{"compound": "vacant O site near the interface of the HfO2/SiO2 stack on the (110) face of Si", "system": "in amorphous SiO2, 0.2 Å from interface 1 with the upper Si(110) face, site coordinated by 2 Si", "method": "HSE06 hybrid DFT", "remark": "one site in one model", "net spin moment (charge state +1) [μB]": 1, "shortest distance across the vacancy, Si-Si (charge state +1) [Å]": 3.80, "largest Hirshfeld spin of one atom, on Si (charge state +1) [μB]": 0.54}
{"compound": "reaction of NbF2I3 with HI to form NbFI4 and HF in the gas phase", "method": "PBE0-D3(BJ)//ωB97X-D3(BJ)", "remark": "the same calculation in ωB97M-V missed its lab check on activation energies", "activation enthalpy at 298 K (from separated reactants, singlet path) [kJ/mol]": 42.9}
{"compound": "amorphous InGaZnO4 of low density (5.53 g/cm³)", "system": "O atom (neighbours Ga at 1.88 Å (which has 4 O), In at 2.04 Å (4 O), In at 2.07 Å (5 O); 2.35 Å from the defect) at an O vacancy (charge +2; the missing O was bonded to 2 In and 1 Ga; nearest metals In at 2.1 Å, In at 2.5 Å, Ga at 2.6 Å, Ga at 3.2 Å and Zn at 3.6 Å), 1 eV broadening, energy scale calibrated to ZnO's measured peak", "method": "r2SCAN with a full core hole", "remark": "such values missed their lab check; a learned potential made the glass; includes a lasting rearrangement of the glass", "onset of the O K-edge absorption (where the cross-section reaches 0.25 Mb) [eV]": 531.84, "centroid of the O K-edge absorption (over 528 to 548 eV) [eV]": 538.58, "peak energy of the O K-edge absorption (1st of 5 peaks) [eV]": 533.5, "peak energy of the O K-edge absorption (2nd of 5 peaks) [eV]": 535.3, "peak energy of the O K-edge absorption (3rd of 5 peaks) [eV]": 537.5, "peak energy of the O K-edge absorption (4th of 5 peaks) [eV]": 542.4}
{"compound": "Ag_i in a-SiCN:H ([H] = 21 at.%)", "system": "Fermi level at the middle of the band gap", "method": "DD-PBE0 on r2SCAN geometries", "remark": "not checked against measurements; the glass is a bond-switching model; no lower charge was tried; the guest binds to a flaw of the glass in some cells", "most stable charge state [e]": 1}
{"compound": "clean (110) facet of RuAl", "system": "ordered monolayer of the thiol C6H5F9S (R-SH → RS* + ½ H2, R = 1H,1H,2H,2H-perfluorohexyl), grafting density 3.19 molecules/nm², 2 per simulation cell", "method": "rev-vdW-DF2", "remark": "this kind of calculation missed its lab check; r2SCAN+rVV10's magnetism here may be an artefact", "monolayer thickness (from the uncoated surface's top atom to the molecules', not counting H) [Å]": 8.5}
{"compound": "gas-phase dissociation Ti(OMe)4(SMe2)⁻ → Ti(OMe)3(SMe2) + OCH3⁻", "method": "ωB97M-V//ωB97X-D3(BJ)", "remark": "not checked against measurements", "dissociation energy at 0 K [eV]": 2.91}
{"compound": "a-InGaZnO (In:Ga:Zn = 2:3:1)", "system": "In atom (neighbours O at 2.06, 2.19, 2.21 and 2.39 Å; H at 1.77 Å; nearest metal Zn at 3.18 Å; 1.72 Å from the defect) at an O vacancy holding one H (charge +1; as H on metal; the missing O was bonded to 1 In, 1 Ga and 1 Zn; nearest metals In at 1.7 Å, Zn at 2.1 Å, Ga at 2.4 Å, In at 3.2 Å and In at 3.4 Å)", "method": "HSE06 ΔSCF on r2SCAN geometries", "remark": "not checked against measurements; a learned potential made the glass; includes a lasting rearrangement of the glass; without the cell's charged background, about 0.2 eV higher per unit of positive charge", "core-level In 3d binding-energy shift (relative to its element's mean in the defect-free film) [eV]": 0.35}
{"compound": "beta-Ga2O3", "space_group": "C2/m", "system": "K on Ga's site, octahedral Ga site, charge -2, no free-carrier scattering, 1e20 defects/cm³, averaged over directions", "method": "r2SCAN + T-matrix and Boltzmann transport", "remark": "this method missed its lab check on dopants that give free carriers; the defect's scattering is probably a little low", "lattice thermal conductivity at 200 K [W/(m K)]": 21.4, "lattice thermal conductivity at 400 K [W/(m K)]": 11.0, "lattice thermal conductivity at 600 K [W/(m K)]": 7.55}
{"compound": "gas-phase protolysis TaCp(CO)4 + HBr → TaBr(CO)4 + CpH", "method": "r2SCAN-D4//ωB97X-D3(BJ)", "remark": "the same calculation in ωB97M-V missed its lab check on transition metals' reaction enthalpies", "reaction enthalpy at 298 K [kJ/mol]": 76.3}
{"compound": "Sn-doped antipolar orthorhombic Pbca ZrO2 with 6.25% of the cation sites occupied by Sn", "system": "lattice-matched to the polar phase's (111) plane under -2% biaxial strain, own minimum-energy orientation, cation disorder from a single Zr30Sn2O64 SQS", "method": "r2SCAN+rVV10", "effective coordination number of Sn": 6.8, "mean bond length of Sn [Å]": 2.115, "effective coordination number of Zr": 6.8, "mean bond length of Zr [Å]": 2.137, "effective coordination number of O": 3.4, "mean bond length of O [Å]": 2.133}
{"compound": "bare (100) face of TiN", "system": "B atom (in B2H5; bonded to 3 H and B, and to Ti of the surface) of the adsorbed product of the step B2H6 → H* + B2H5* (B2H6 dissociates at its B-H bond), at a coverage of 0.86/nm²", "method": "r2SCAN ΔSCF on r2SCAN+rVV10 geometries", "remark": "not checked against measurements; the product may have lower forms", "core-level B 1s binding-energy shift (relative to B bonded to 4 H and B in gaseous B2H6, after adding the adsorbate-free surface's work function) [eV]": -4.66, "initial-state part of the B 1s shift (relative to B bonded to 4 H and B in gaseous B2H6, after adding the adsorbate-free surface's work function) [eV]": -1.12, "final-state (screening) part of the B 1s shift (relative to B bonded to 4 H and B in gaseous B2H6, after adding the adsorbate-free surface's work function) [eV]": -3.54}
{"compound": "elementary step CH3CH2I* ⟶ C2H5* + I* on a Ru(0001) surface precovered with 2,4-dimethylpentadienyl (C7H11) at 1.3 nm⁻²", "system": "1.59 nm² cell, dmpd: 2,4-dimethylpentadienyl", "method": "optB88-vdW//rev-vdW-DF2", "remark": "not checked against measurements", "reaction energy (each species adsorbed separately) [eV]": -1.46}
{"compound": "fluorinated monoclinic HfO2(-111), with 18.3 F per nm²", "system": "surface Hf atom (bonded to 4 F and 4 O; 2.2 Å below the adsorbate-free surface's top heavy atom) beside intact adsorbed dicobalt hexacarbonyl tert-butylacetylene, coverage 0.76 per nm²", "method": "r2SCAN ΔSCF on r2SCAN+rVV10 geometries", "remark": "its lab check passed, but had no case like this; the surface is metastable, as it has a lower form; its calibration, in a metal, may not carry over; a bond of the surface opens; less sure, as electrons probably drifted into a level that the hole pulls down; less sure for a transition metal in a compound", "core-level Hf 4f7/2 binding energy (from the vacuum level of the adsorbate-free surface, calibrated to one measured line) [eV]": 24.73}
{"compound": "C", "space_group": "Fd-3m", "system": "Na on C's site, net spin 3 μB at charge 0 and 2 μB at charge -1", "method": "r2SCAN meta-GGA", "remark": "the spin is unsure", "mass-weighted displacement ΔQ between the charge states (0/-1) [amu^½ Å]": 0.83, "largest displacement of an atom between the charge states (0/-1) [Å]": 0.15}
{"compound": "otherwise H-saturated Si(110)", "system": "reaction Cl* + H* → HCl(g) (recombinative desorption) at two top atoms that face each other across a trough (Si-Cl and Ge-H), 1.25 nm² simulation cell", "method": "transition-state theory on RPBE//r2SCAN+rVV10", "remark": "r2SCAN+rVV10 missed its lab check on barriers", "log10 of the rate constant of crossing the barrier in s⁻¹ (400 °C)": -3.5, "log10 of the rate constant of crossing the barrier in s⁻¹ (600 °C)": 0.5, "log10 of the rate constant of crossing the barrier in s⁻¹ (800 °C)": 3.1, "log10 of the rate constant of crossing the barrier in s⁻¹ (1000 °C)": 4.8}
{"compound": "rhodium silicide", "space_group": "Pnma, no. 62", "system": "Sb incorporated on the Rh sublattice (Sb_Rh), chemical potentials bounded by the elemental phases or spontaneous vacancy formation, competing compounds not considered", "method": "RPBE on r2SCAN geometries", "remark": "not checked against measurements", "solution energy (Rh-rich, Sb from bulk Sb) [eV]": 3.91, "solution energy (Si-rich, Sb from bulk Sb) [eV]": 2.33}
{"compound": "lone Sn adatom on pristine Si(100) (asymmetric dimers, p(2×2) periodicity)", "method": "r2SCAN+rVV10", "distance to the nearest Si atom (at the easiest hop's saddle) [Å]": 2.73, "height above the clean surface's outermost atom (at the easiest hop's saddle) [Å]": 1.81, "Bader charge (at the easiest hop's saddle) [e]": 0.47, "magnitude of its Hirshfeld spin moment (at the easiest hop's saddle) [μB]": 0.03}
{"compound": "(V_O + H) near the interface of β-Ga2O3(-201) with overlying amorphous Al2O3", "system": "d_int = 3.1 Å (in a-Al2O3, from interface #1)", "method": "HISS", "remark": "one site in one model; a metastable level in HSE06; the passivant doesn't stay bonded at the defect; the same calculation in HSE06 missed its lab check", "transition level above valence band of β-Ga2O3 (+2/+1) [eV]": 2.29}
{"compound": "reaction Al(iPr-amd)Cl2* → AlCl2* + iPr-amd* on Al-terminated Ni2Al3(10-11)", "system": "iPr-amd: N,N'-diisopropylacetamidinate", "method": "harmonic transition-state theory on RPBE//rev-vdW-DF2", "remark": "the reactant is unbound in this method, so this means little", "log10 of the forward rate constant in s⁻¹ (200 °C)": 8.8, "log10 of the forward rate constant in s⁻¹ (300 °C)": 9.7, "log10 of the forward rate constant in s⁻¹ (400 °C)": 10.4}
{"compound": "tetragonal SrTiO3", "space_group": "I4/mcm", "system": "Pt on Ti's site, net spin 0 μB at charge 0 and 1 μB at charge -1", "method": "r2SCAN + one-dimensional multiphonon theory with HSE06 coupling", "remark": "one charge would lose its carrier to a band; depends on the cell's size; may include a distortion of the host itself; other routes probably dominate; such values missed their lab check badly, and real capture can be far faster", "direct multiphonon capture cross-section at 300 K (hole capture at charge -1) [cm²]": 5.6e-21}
{"compound": "(111) facet of BaF2", "system": "reaction Ba(py)2* + 2 F* → Ba vacancy + BaF2(py)2(g) (py = pyridine) at a top Ba atom (originally bonded to 7 F), in-plane supercell area: 1.48 nm2", "method": "HSE06-D3(BJ)//r2SCAN+rVV10", "remark": "not checked against measurements; a state may be metastable", "desorption energy of the etch product [eV]": 5.65}
{"compound": "cuprite cuprous oxide", "system": "vacancy–Mg defect pair (V_O–Mg_Cu), q = -1", "method": "r2SCAN meta-GGA", "remark": "such values missed their lab check", "initial-state O 1s binding-energy shift from the perfect crystal (one atom 1.2 Å from the defect's centre) [eV]": -2.73, "initial-state O 1s binding-energy shift from the perfect crystal (one atom 2.4 Å from the defect's centre) [eV]": -0.97, "initial-state O 1s binding-energy shift from the perfect crystal (one atom 2.8 Å from the defect's centre) [eV]": -0.80, "initial-state O 1s binding-energy shift from the perfect crystal (one atom 3.5 Å from the defect's centre) [eV]": -1.13, "initial-state O 1s binding-energy shift from the perfect crystal (one atom 3.9 Å from the defect's centre) [eV]": -0.84}
{"compound": "product adduct of the vapor-phase abstraction step Hf(CH3O)4 + NH2 → Hf(CH3O)3(HCHO) + NH3", "system": "total electron spin 1/2", "method": "PBE0-D3(BJ)//ωB97X-D3(BJ)", "remark": "not checked against measurements", "enthalpy at 298 K relative to the separated reactants [kJ/mol]": -122.7}
{"compound": "amorphous Ga-Zn oxide (Ga:Zn = 1:1)", "system": "metal atom (of those within 4 Å) whose 1s level changes most at interstitial H (charge +1)", "method": "LAK ΔSCF on r2SCAN geometries", "remark": "not checked against measurements; a learned potential made the glass; without the cell's charged background, about 0.2 eV higher per unit of positive charge; some sites include a lasting rearrangement of the glass", "core-level Zn 2p binding-energy shift (relative to its element's mean in the defect-free film, lowest of 14 sites where that is Zn) [eV]": -0.18, "core-level Zn 2p binding-energy shift (relative to its element's mean in the defect-free film, highest of 14 sites where that is Zn) [eV]": 0.94}